DFT-HSE06 gives a complex of a missing Si atom and a H interstitial (v_{Si}–H_{i}) in α-quartz SiO2 [No. 154] (remark: v_Si–H_i(-3) may not be converged) a (-2/-3) charge transition level above the VBM of 4.53 eV and a (-2/-3) charge transition level below the CBM of 3.25 eV. r2SCAN with HSE06 band edges gives a native Ge interstitial (Ge_{i}) in Mg2Ge3O8 [No. 12] a (+4/+2) charge transition level above the VBM of 2.83 eV, a (+4/+2) charge transition level below the CBM of 2.48 eV, a (+2/+1) charge transition level above the VBM of 4.34 eV, a (+2/+1) charge transition level below the CBM of 0.98 eV, a (-1/-2) charge transition level above the VBM of 4.56 eV and a (-1/-2) charge transition level below the CBM of 0.75 eV.